Simulation summary

Compound	Symmetry	Case	Functional	Conduction-band effective mass [m₀]
InAlK<sub>2</sub>Sb<sub>2</sub>	P2/m, No. 10	2 + 2 superlattice	HSE06	0.19